When LaGaTe2 (P21/m, No. 11) is calculated with r2SCAN+rVV10, the per-atom electron population of the occupied Te(5s) states is 1.7, the centre of gravity of the occupied Te 5s states with respect to the top of the valence band is -10.73 eV, the per-atom electron population of the occupied Te(5p) states is 4.4 and the centre of gravity of the occupied Te 5p states with respect to the top of the valence band is -2.21 eV. When Cs3Ac3PuO8 (R-3m, No. 166) is calculated with r2SCAN+U, the per-atom electron population of the occupied Cs(5p) states is 5.9, the centre of gravity of the occupied Cs 5p states with respect to the top of the valence band is -8.79 eV, the per-atom electron population of the occupied Ac(6d) states is 1.1, the centre of gravity of the occupied Ac 6d states with respect to the top of the valence band is -2.51 eV, the per-atom electron population of the occupied Ac(5f) states is 0.4 and the centre of gravity of the occupied Ac 5f states with respect to the top of the valence band is -1.95 eV. We ran r²SCAN on ScHf3Rh4 (Pmmm) and found that its per-atom electron population of the occupied Sc(3d) states is 1.7, its Sc 3d-band center vs. E_F (occupied states) is -2.82 eV, its per-atom electron population of the occupied Hf(5d) states is 2.9, its Hf 5d-band center vs. E_F (occupied states) is -3.31 eV, its per-atom electron population of the occupied Rh(4d) states is 8.3 and its Rh 4d-band center vs. E_F (occupied states) is -3.34 eV. When Sc5Co6Al (Cmmm) is calculated with r²SCAN, the per-atom electron population of the occupied Sc(3d) states is 2.0, the Sc 3d-band center vs. E_F (occupied states) is -1.77 eV, the per-atom electron population of the occupied Co(3d) states is 7.9, the Co 3d-band center vs. E_F (occupied states) is -1.68 eV, the per-atom electron population of the occupied Al(3p) states is 2.6 and the Al 3p-band center vs. E_F (occupied states) is -3.05 eV. We ran r²SCAN on Y6PdP2Se3 (C2/m, No. 12) and found that its per-atom electron population of the occupied Y(4d) states is 2.0, its per-atom electron population of the occupied Pd(4d) states is 9.3, its Pd 4d-band center vs. E_F (occupied states) is -3.64 eV, its per-atom electron population of the occupied P(3p) states is 4.0, its P 3p-band center vs. E_F (occupied states) is -3.25 eV and its per-atom electron population of the occupied Se(4p) states is 4.7. When Ag14AuIn (Amm2) is calculated with r²SCAN, the per-atom electron population of the occupied In(5p) states is 2.7 and the In 5p-band center vs. E_F (occupied states) is -3.51 eV. When K4(CO3)2·3H2O (C2/c, No. 15) is calculated with r2SCAN+rVV10, the per-atom electron population of the occupied K(3p) states is 6.0, the centre of gravity of the occupied K 3p states with respect to the top of the valence band is -11.92 eV, the per-atom electron population of the occupied H(1s) states is 0.4, the centre of gravity of the occupied H 1s states with respect to the top of the valence band is -7.41 eV, the per-atom electron population of the occupied C(2p) states is 1.4 and the centre of gravity of the occupied C 2p states with respect to the top of the valence band is -5.70 eV. When Ca2Ag2Si (C2/c, No. 15) is calculated with r²SCAN, the per-atom electron population of the occupied Ag(4d) states is 9.8, the Ag 4d-band center vs. E_F (occupied states) is -5.51 eV, the per-atom electron population of the occupied Si(3p) states is 4.0 and the Si 3p-band center vs. E_F (occupied states) is -2.37 eV. When Hf4Ni3Pd (Pmm2, No. 25) is calculated with r²SCAN, the per-atom electron population of the occupied Hf(5d) states is 3.1, the Hf 5d-band center vs. E_F (occupied states) is -2.46 eV, the per-atom electron population of the occupied Ni(3d) states is 8.8, the Ni 3d-band center vs. E_F (occupied states) is -2.42 eV, the per-atom electron population of the occupied Pd(4d) states is 9.1 and the Pd 4d-band center vs. E_F (occupied states) is -4.47 eV. We ran r2SCAN+rVV10 on Ag2CuSbTe4 (I-42m) and found that its per-atom electron population of the occupied Sb(5p) states is 2.8, its per-atom electron population of the occupied Te(5s) states is 1.8, its Te 5s-band center vs. E_F (occupied states) is -11.53 eV, its per-atom electron population of the occupied Te(5p) states is 4.5 and its Te 5p-band center vs. E_F (occupied states) is -3.00 eV. When RbScW2O8 (rubidium scandium double tungstate) (P-3m1, No. 164) is calculated with r²SCAN, the per-atom electron population of the occupied O(2p) states is 4.8 and the centre of gravity of the occupied O 2p states with respect to the top of the valence band is -1.79 eV. We ran r²SCAN on PrCu2Si2 (I4/mmm) and found that its per-atom electron population of the occupied Pr(5d) states is 2.5, its Pr 5d-band center vs. E_F (occupied states) is -2.80 eV, its per-atom electron population of the occupied Cu(3d) states is 9.7, its Cu 3d-band center vs. E_F (occupied states) is -3.68 eV, its per-atom electron population of the occupied Si(3p) states is 3.1 and its Si 3p-band center vs. E_F (occupied states) is -3.34 eV. When Ag4GeTe3 (Cc, No. 9) is calculated with r2SCAN+rVV10, the per-atom electron population of the occupied Ag(4d) states is 9.9, the centre of gravity of the occupied Ag 4d states with respect to the top of the valence band is -4.44 eV, the per-atom electron population of the occupied Ge(4s) states is 1.8, the centre of gravity of the occupied Ge 4s states with respect to the top of the valence band is -7.72 eV, the per-atom electron population of the occupied Ge(4p) states is 2.4 and the per-atom electron population of the occupied Te(5s) states is 1.8. When C4H3BrN2 (P21/c, No. 14) is calculated with r2SCAN+rVV10, the per-atom electron population of the occupied C(2p) states is 2.6, the centre of gravity of the occupied C 2p states with respect to the top of the valence band is -5.47 eV, the per-atom electron population of the occupied H(1s) states is 0.7, the centre of gravity of the occupied H 1s states with respect to the top of the valence band is -6.17 eV, the per-atom electron population of the occupied N(2p) states is 3.6 and the centre of gravity of the occupied N 2p states with respect to the top of the valence band is -3.74 eV. When GdCo5P3 (Pnma, No. 62) is calculated with r²SCAN, the per-atom electron population of the occupied Gd(5d) states is 2.6, the per-atom electron population of the occupied Gd(4f) states is 7.1, the Gd 4f-band center vs. E_F (occupied states) is -4.47 eV, the per-atom electron population of the occupied Co(3d) states is 7.9, the Co 3d-band center vs. E_F (occupied states) is -2.11 eV and the per-atom electron population of the occupied P(3p) states is 3.7. When Ag3AlSn (P21/m, No. 11) is calculated with r²SCAN, the per-atom electron population of the occupied Sn(5p) states is 3.0 and the Sn 5p-band center vs. E_F (occupied states) is -3.45 eV. When Mg2Rh2PdZn5 (P4/mbm, No. 127) is calculated with r²SCAN, the per-atom electron population of the occupied Rh(4d) states is 9.0, the Rh 4d-band center vs. E_F (occupied states) is -2.43 eV, the per-atom electron population of the occupied Pd(4d) states is 9.6, the Pd 4d-band center vs. E_F (occupied states) is -3.14 eV, the per-atom electron population of the occupied Zn(3d) states is 10 and the Zn 3d-band center vs. E_F (occupied states) is -7.50 eV. When YMg2Zn2 (I4/mmm, No. 139) is calculated with r²SCAN, the per-atom electron population of the occupied Y(4d) states is 2.6, the Y 4d-band center vs. E_F (occupied states) is -1.57 eV, the per-atom electron population of the occupied Zn(3d) states is 10 and the Zn 3d-band center vs. E_F (occupied states) is -7.39 eV. We ran r²SCAN on Zr2IrP (P21/m, No. 11) and found that its per-atom electron population of the occupied Zr(4d) states is 3.0, its Zr 4d-band center vs. E_F (occupied states) is -2.49 eV, its per-atom electron population of the occupied Ir(5d) states is 7.9, its Ir 5d-band center vs. E_F (occupied states) is -3.27 eV, its per-atom electron population of the occupied P(3p) states is 3.8 and its P 3p-band center vs. E_F (occupied states) is -4.23 eV. When Y4CoSb (P21/m, No. 11) is calculated with r²SCAN, the per-atom electron population of the occupied Y(4d) states is 2.1, the Y 4d-band center vs. E_F (occupied states) is -1.48 eV, the per-atom electron population of the occupied Co(3d) states is 7.9, the Co 3d-band center vs. E_F (occupied states) is -1.68 eV, the per-atom electron population of the occupied Sb(5s) states is 1.5 and the Sb 5s-band center vs. E_F (occupied states) is -9.66 eV. When CoV3O8 (P1, No. 1) is calculated with r2SCAN+U, the per-atom electron population of the occupied Co(3d) states is 7.1, the centre of gravity of the occupied Co 3d states with respect to the top of the valence band is -3.75 eV, the per-atom electron population of the occupied V(3d) states is 2.9, the centre of gravity of the occupied V 3d states with respect to the top of the valence band is -5.02 eV, the per-atom electron population of the occupied O(2p) states is 4.8 and the centre of gravity of the occupied O 2p states with respect to the top of the valence band is -4.37 eV. We ran r²SCAN on CrFe2AlC (P4/mmm, No. 123) and found that its per-atom electron population of the occupied C(2p) states is 3.4 and its C 2p-band center vs. E_F (occupied states) is -5.41 eV. When C11H11N3O6S (Cc, No. 9) is calculated with r2SCAN+rVV10, the per-atom electron population of the occupied C(2p) states is 2.7, the centre of gravity of the occupied C 2p states with respect to the top of the valence band is -5.08 eV, the per-atom electron population of the occupied H(1s) states is 0.6, the centre of gravity of the occupied H 1s states with respect to the top of the valence band is -6.61 eV, the per-atom electron population of the occupied O(2p) states is 4.7 and the centre of gravity of the occupied O 2p states with respect to the top of the valence band is -3.73 eV. We ran r2SCAN+rVV10 on Sr2BiAlSe5 (Cmc21) and found that its per-atom electron population of the occupied Bi(6s) states is 2.0, its centre of gravity of the occupied Bi 6s states with respect to the top of the valence band is -9.96 eV, its per-atom electron population of the occupied Bi(6p) states is 2.3, its per-atom electron population of the occupied Al(3p) states is 1.7, its per-atom electron population of the occupied Se(4p) states is 4.9 and its centre of gravity of the occupied Se 4p states with respect to the top of the valence band is -1.98 eV. We ran r2SCAN+rVV10 on C10H8N4O2 (P-1, No. 2) and found that its per-atom electron population of the occupied N(2p) states is 2.8 and its centre of gravity of the occupied N 2p states with respect to the top of the valence band is -5.01 eV. When Mn(H2SO4)2(HSO4)2 (P21/c, No. 14) is calculated with r2SCAN+U+rVV10, the per-atom electron population of the occupied O(2p) states is 4.9 and the centre of gravity of the occupied O 2p states with respect to the top of the valence band is -4.31 eV. We ran r2SCAN+U on ThU8O18 (P-1, No. 2) and found that its per-atom electron population of the occupied U(5f) states is 2.7, its centre of gravity of the occupied U 5f states with respect to the top of the valence band is -1.18 eV, its per-atom electron population of the occupied O(2p) states is 4.7 and its centre of gravity of the occupied O 2p states with respect to the top of the valence band is -4.16 eV. We ran r²SCAN on TaRuGa (P-62m, No. 189) and found that its per-atom electron population of the occupied Ga(4p) states is 2.3 and its Ga 4p-band center vs. E_F (occupied states) is -3.47 eV. We ran r²SCAN on Y2PS (P4/mmm, No. 123) and found that its per-atom electron population of the occupied Y(4d) states is 2.1, its per-atom electron population of the occupied P(3p) states is 4.0, its P 3p-band center vs. E_F (occupied states) is -3.34 eV, its per-atom electron population of the occupied S(3p) states is 4.7 and its S 3p-band center vs. E_F (occupied states) is -5.33 eV. When Sr3Mg3Al8 (Immm) is calculated with r²SCAN, the per-atom electron population of the occupied Al(3p) states is 2.6 and the Al 3p-band center vs. E_F (occupied states) is -2.55 eV. We ran r²SCAN on BaNi2SbAs (P4/nmm, No. 129) and found that its per-atom electron population of the occupied Ba(5p) states is 6.0, its Ba 5p-band center vs. E_F (occupied states) is -13.13 eV, its per-atom electron population of the occupied Ni(3d) states is 8.9, its Ni 3d-band center vs. E_F (occupied states) is -1.69 eV, its per-atom electron population of the occupied Sb(5s) states is 1.7 and its Sb 5s-band center vs. E_F (occupied states) is -9.63 eV. We ran r²SCAN on Hf2FeGe (P21/m, No. 11) and found that its per-atom electron population of the occupied Ge(4p) states is 3.2 and its Ge 4p-band center vs. E_F (occupied states) is -3.35 eV.